Calculated properties

(110) face of bare tantalum, ordered monolayer of the thiol C8H18S (R-SH → RS* + ½ H2, R = octyl), packing density 4.35 molecules/nm², 1 per supercell | optB88-vdW on rev-vdW-DF2 geometries (remark: not checked against measurements; noisy by about 0.05 eV) | substrate work function before coating: 4.99 eV
(111) face of bare copper, ordered monolayer of the thiol C6HF5S (R-SH → RS* + ½ H2, R = pentafluorophenyl), packing density 3.64 molecules/nm², 2 per supercell | rev-vdW-DF2 (remark: not checked against measurements) | substrate work function before coating: 5.08 eV